Computed values

| Compound | Space group | System | Theory | Remark | Isotropic hyperfine coupling constant of ⁶⁷Zn [MHz] | Zn-67 anisotropic HFCC A_dip (A∥ = A_iso + 2A_dip) [MHz] |
|---|---|---|---|---|---|---|
| wurtzite ZnO | P63mc | Li on Zn's site next to Mg on Zn's site, charge 0, spin 1/2, about Cs symmetry, nucleus: Zn with 4 O at 1.94 to 2.01 Å, 2.01 Å from the atom with the most spin, mean of 2 alike | r2SCAN on HSE06 geometries | the isotropic part lacks core polarization | -15.1 | -1.96 |